Crystal  Space group  Case  Theory  Remark  Result
3C-SiC  F-43m  Mn on Si's site, net spin 4 μB at charge -1 and 5 μB at charge -2  DFT-HSE06  such values missed their lab check  emission width at 0 K (hole capture at charge -2) 0.37 eV
amorphous In-Ga-O with In:Ga = 1:1  -  Ga atom (bonded to 6 O; 3.42 Å from the defect) at an O vacancy (charge +2; the missing O was bonded to 4 In; nearest metals In at 2.1 Å, In at 2.2 Å, In at 2.2 Å, In at 2.2 Å and Ga at 3.4 Å)  DFT-r2SCAN  such values missed their lab check; a learned potential made the glass  quadrupole coupling C_Q of ⁷¹Ga 12.2 MHz; field-gradient asymmetry η 0.71
T-phase (P42/nmc) Hf<sub>0.5</sub>Zr<sub>0.5</sub>O<sub>2</sub> (101) film with 6 layers of metal ions and vacuum on both sides  -  indexed on a 3.6 × 3.6 × 5.2 Å cell, Hf and Zr in alternate planes, with 2 H2O taken up on each face, doped with 2 N for O and 1 O vacancy per 45 Å² cell, dopants in the second cation layer at the face with the higher vacuum level before doping  r2SCAN on r2SCAN+rVV10 geometries  not checked against measurements; includes a lasting rearrangement of the host  solution energy (taking up NH3 and giving off H2O) 2.600 eV per N
hexagonal Ti<sub>2</sub>AlN  P6<sub>3</sub>/mmc, No. 194  germanium diffusion by exchange with a vacancy, substitutional on the Al site, paired with V_Al  PBEsol on r2SCAN geometries  the same calculation in r2SCAN missed its lab check  activation energy of diffusion at a fixed vacancy concentration 0.61 eV
clean W(110) surface  -  band of the antisymmetric W-O stretch of O bonded to Mo and two W (one mode per cell) at the reacting site after the step MoO2Cl2 → MoO2Cl* + Cl*, 1.1 nm² supercell  r2SCAN+rVV10  not checked against measurements; the product may have lower forms  infrared intensity (per cell, field normal to the surface) 1.1 km/mol
cubic Al<sub>4</sub>Sb<sub>3</sub>As  P-43m, No. 215  substitutional ruthenium on the aluminum site, ordered alloy  DD-RSH-CAM  a charge may not be stable  lowest stable charge -2 e
GaAs  -  gallium–gallium complex (Ga<sub>As</sub>–Ga<sub>As</sub>), charge -1, spin 1/2, about C1 symmetry, nucleus: Ga with 4 Ga at 2.37 to 2.53 Å, part of the defect, 3.59 Å from the atom with the most spin  DD-PBE0 on HSE06 geometries  sensitive to the k-mesh; rough, as it's sensitive to the k-mesh; the isotropic part lacks core polarization  isotropic ⁶⁹Ga hyperfine coupling a 0.51 MHz; axial ⁶⁹Ga hyperfine coupling b (A∥ = a + 2b) 6.92 MHz
amorphous 1:1:4 indium-gallium-zinc oxide  -  O atom (bonded to 4 Zn; 3.47 Å from the defect) at interstitial H (charge -1; as H on metal; nearest metals Zn at 1.6 Å, Zn at 1.8 Å, Zn at 2.7 Å, Zn at 3.0 Å and Ga at 3.1 Å)  DFT-r2SCAN  not checked against measurements; a learned potential made the glass; usually not the lowest form at this charge; without the cell's charged background, about 0.2 eV higher per unit of positive charge; with the core hole its sign may differ  initial-state O 1s binding-energy shift (relative to its element's mean in the defect-free film) -0.04 eV; initial-state O 1s binding-energy shift (relative to the same atom without the defect) -0.24 eV